Calculations on an unsupported 8-cation-layer (110) slab cleaved from ferroelectric o-ZrO2 (Pca21) (polar axis c, with 1 HF taken up on each face per 37 Å² cell) with HSE06 on r2SCAN+rVV10 geometries (remark: this method missed its lab check; sensitive to the arrangement of H; the k-mesh can miss a band edge) yield an ionisation energy I from bulk Ev (mean of top and bottom faces) of 8.29 eV.

With HSE06 on r2SCAN+rVV10 geometries, we obtain for a vacuum-separated Hf0.5Zr0.5O2 (001) slab containing 2 cation layers and constructed from the monoclinic structure (space group P21/c) (Hf and Zr in alternate planes, with 2 × (O replaced by 2 F) on each face per 27 Å² cell) (remark: not checked against measurements; the k-mesh can miss a band edge) an IP (surface with the higher vacuum level) of 10.91 eV, an ionisation energy on the lower-vacuum-level side of 10.81 eV, an E_vac − E_CBM at the surface with the higher vacuum level of 4.49 eV, an electron affinity (E_vac − EC), lower-E_vac surface of 4.40 eV and a calculated band gap (counting any surface states) of 6.41 eV.

Calculations on an unsupported 6-cation-layer (010) slab cleaved from ferroelectric o-HfO2 (Pca21) (polar axis c, with 1 × (O replaced by 2 Cl) on each face per 26 Å² cell) with r2SCAN+rVV10 (remark: the same calculation in HSE06 missed its lab check; the k-mesh can miss a band edge) yield an ionisation energy I from bulk Ev (mean of top and bottom faces) of 8.91 eV.